Calculated properties

DFT (r2SCAN) gives a trivalent silicon defect bonded to three oxygen atoms near the interface of SiO2 on the polar faces of 4H-SiC (4.6 Å into the amorphous SiO2 from interface 1, the Si face, (0001), of 4H-SiC against SiO2, total charge 0, reaction: Si• + HCl → Si-Cl + H) (remark: one path at one site in one model; not checked against measurements) an energy of the initial state relative to the neutral dangling bond alone and HCl in the gas of -0.06 eV, an energy of the transition state relative to the neutral dangling bond alone and HCl in the gas of 0.35 eV, an energy of the final state relative to the neutral dangling bond alone and HCl in the gas of -0.23 eV and a reaction energy from separated reactants to separated products of -0.19 eV.